Co5Sc (#191)
functional: r²SCAN
theoretical energy gap: 0.00 eV

BiScO3 (bismuth scandate) (#160)
functional: HSE06
theoretical energy gap: 4.30 eV

TlBiTe2 (thallium bismuth telluride) (#166)
functional: HSE06
theoretical energy gap: 0.67 eV

Sr4TeS3 (R-3m)
functional: GW (G0W0@r2SCAN)
theoretical energy gap: 3.18 eV

TlSO5H (#1)
functional: HSE06
theoretical energy gap: 3.14 eV

InPtNiMg (#216)
functional: r²SCAN
theoretical energy gap: 0.00 eV

MnBa2TeSe2 (#62)
functional: HSE06
theoretical energy gap: 2.21 eV

C15H13N3O2 (P-1)
functional: HSE06
theoretical energy gap: 3.99 eV

Bi4Ba8H2O (#139)
functional: HSE06
theoretical energy gap: 1.04 eV

HgBa2S3 (#62)
functional: HSE06
theoretical energy gap: 2.37 eV

VBr2 (vanadium(II) bromide) (#166)
functional: HSE06
theoretical energy gap: 4.01 eV

MgCuO2 (#141)
functional: r²SCAN
theoretical energy gap: 0.69 eV

V5O12 (P1)
functional: HSE06
theoretical energy gap: 2.19 eV

Rh2CaBa3O9 (#15)
functional: r²SCAN
theoretical energy gap: 0.00 eV

PuCuBaSe3 (#63)
functional: HSE06
theoretical energy gap: 1.29 eV

K3Ag2PdF9 (P-3m1)
functional: HSE06
theoretical energy gap: 0.50 eV